{"compound": "AuCu3-type YIn3", "space_group": "Pm-3m", "system": "neutral Y vacancy, 32-atom cell, In-rich", "method": "r²SCAN+D3(BJ)", "remark": "doubtful", "formation enthalpy [eV]": 0.5}
{"compound": "Si₃C₂", "space_group": "R3̄m", "system": "neutral C vacancy (V_C) (site 2 of 2), Si-rich limit, 40-atom supercell", "method": "r²SCAN+rVV10", "remark": "doubtful: it includes the strain energy of another functional's geometry", "formation enthalpy [eV]": 3.8}
{"compound": "Mo₃Fe₃N", "space_group": "Fd3̄m", "system": "neutral Mo self-interstitial (Moᵢ), 28 atoms per supercell, pure elements as reference", "method": "r²SCAN+rVV10", "remark": "not the ground state; doubtful: it includes the strain energy of another functional's geometry", "formation enthalpy [eV]": 5.3}
{"compound": "InGa₂AlSb₄", "space_group": "P1", "system": "neutral Al-on-Ga antisite defect (Al_Ga) (site 1 of 2), 32 atoms per supercell, pure elements as reference", "method": "DFT-r2SCAN", "formation enthalpy [eV]": -0.1}
{"compound": "gray antimony (Sb)", "system": "neutral Sb self-interstitial (Sbᵢ), 32 atoms per supercell, pure elements as reference", "method": "SevenNet-0 (machine-learned potential)", "formation enthalpy [eV]": 1.8}
{"compound": "Ag", "space_group": "Fm3̄m", "system": "neutral N interstitial defect (Nᵢ), 27 atoms per supercell, pure elements as reference", "method": "PET-OMAD-S (machine-learned potential)", "formation enthalpy [eV]": 3.2}
{"compound": "RuFeS4", "space_group": "P2/m", "system": "neutral Fe-on-Ru antisite, under +1.5% of biaxial strain in the (010) plane (on the ordered crystal's own axes), 24-atom cell, from the pure elements", "method": "DFT-PBEsol", "formation enthalpy [eV]": 0.0}
{"compound": "Bi₄Sb₂Te₉", "system": "neutral Bi-on-Sb antisite defect (Bi_Sb) in a sheet, 30 atoms per supercell, pure elements as reference", "method": "DFT-r2SCAN", "formation enthalpy [eV]": -0.4}
{"compound": "InGa₂Al₂Sb₅", "space_group": "Cm", "system": "neutral Sb-on-Ga antisite defect (Sb_Ga) (site 1 of 2), 30 atoms per supercell, pure elements as reference", "method": "PET-OMat-S (machine-learned potential)", "formation enthalpy [eV]": 1.4}
{"compound": "Na₃H₆VO₇", "space_group": "R3", "system": "neutral O vacancy (Vac_O) (4-fold site), 34 atoms per supercell, pure elements as reference", "method": "AM05", "remark": "doubtful: it includes the strain energy of another functional's geometry", "formation enthalpy [eV]": 5.6}
{"compound": "PdNiGe", "space_group": "P4/nmm", "system": "neutral Pd-on-Ge antisite defect (Pd_Ge), 24 atoms per supercell, pure elements as reference", "method": "r²SCAN+rVV10", "formation enthalpy [eV]": 2.3}
{"compound": "Ga₃Al₂Sb₅", "space_group": "Cm", "system": "neutral Al-on-Ga antisite defect (Al_Ga) (site 3 of 3), 30 atoms per supercell, pure elements as reference", "method": "PET-OMat-S (machine-learned potential)", "formation enthalpy [eV]": 0.0}
{"compound": "TiMoN2", "space_group": "P-3m1", "system": "neutral Ti vacancy, 36-atom cell, from the pure elements", "method": "PET-OMat-S (machine-learned potential)", "formation enthalpy [eV]": 3.2}
{"compound": "Nb2CAs MAX phase", "space_group": "P63/mmc", "system": "neutral As interstitial, 32-atom cell, from the pure elements", "method": "LAK", "remark": "doubtful: it includes the strain energy of another functional's geometry", "formation enthalpy [eV]": 7.4}
{"compound": "zinc blende ZnSe", "system": "neutral Se vacancy (V_Se), Zn-rich limit, 32-atom supercell", "method": "DFT-PBEsol", "formation enthalpy [eV]": 2.3}
{"compound": "GaAlSb₂", "space_group": "Pm", "system": "neutral Al vacancy (V_Al) (site 1 of 3), 24 atoms per supercell, pure elements as reference", "method": "DFT-PBEsol", "formation enthalpy [eV]": 2.1}
{"compound": "TiW", "space_group": "P2₁/m", "system": "neutral Ti vacancy (V_Ti), Ti-rich limit, 32-atom supercell", "method": "DFT-r2SCAN", "formation enthalpy [eV]": 3.1}
{"compound": "Ba2AlTaO6", "space_group": "P4/mmm", "system": "neutral Al vacancy, 40-atom cell, from the pure elements", "method": "revPBE", "remark": "doubtful: it includes the strain energy of another functional's geometry", "formation enthalpy [eV]": 10.0}
{"compound": "rock-salt ScN", "space_group": "Fm-3m", "system": "neutral N vacancy, 32-atom cell, Sc-rich", "method": "DFT-PBE", "formation enthalpy [eV]": -0.5}
{"compound": "Mg₂Cd₃Hg₃Se₈", "space_group": "P222", "system": "neutral Hg vacancy (V_Hg) (site 1 of 2), 32 atoms per supercell, pure elements as reference", "method": "PET-OMat-S (machine-learned potential)", "formation enthalpy [eV]": 2.3}
{"compound": "W2SSe3", "space_group": "P-1", "system": "neutral S vacancy, 24-atom cell, from the pure elements", "method": "PET-OMat-S+D3(BJ) (machine-learned potential)", "formation enthalpy [eV]": 3.9}
{"compound": "TlBiSeTe", "space_group": "R3m", "system": "neutral Bi vacancy (V_Bi), 28 atoms per supercell, pure elements as reference", "method": "PET-OMat-S (machine-learned potential)", "formation enthalpy [eV]": 2.7}
{"compound": "NaGdO2", "space_group": "I41/amd", "system": "neutral Gd vacancy, 32-atom cell, from the pure elements", "method": "SevenNet-l3i5 (machine-learned potential)", "formation enthalpy [eV]": 11.8}
{"compound": "Cd₂Zn₂S₃Te", "space_group": "Pmm2", "system": "neutral Zn vacancy (V_Zn) (next to 2 S and 2 Te), 32 atoms per supercell, pure elements as reference", "method": "DFT-PBE", "formation enthalpy [eV]": 2.3}